Computed values

## Os4GeSi3 (R3), +3% biaxial strain in the (11-20) plane, other dimensions held
mBJ results
computed direct gap Eg,dir: 0.503 eV

## L12 Co3Ta, ε_biax = +3% in the (111) plane
PW91 results
computed band gap: 0.00 eV

## AlGaSe3 (Cm)
WC results
remark: doubtful: it includes the strain energy of another functional's geometry
ΔHf: -0.63 eV per atom

## InPdCd2 (F-43m)
r2SCAN+SOC results
density of states within about 0.2 eV of the Fermi energy: 0.230 states/eV per atom
mean Fermi speed: 12.92 10⁵ m/s